First-principles data

formula, symmetry, system, theory, lowest optical phonon at the zone centre (negative if imaginary) [cm⁻¹]
RuIn3, P42/mnm, -1% biaxial strain in the (110) plane, GGA-PBEsol, 49.14